According to revPBE, the (100) surface of Hf4AuCu (C2/m) (5.7 Å film) has a DOS near E_F (about ±0.2 eV) of 2.186 states/eV per atom.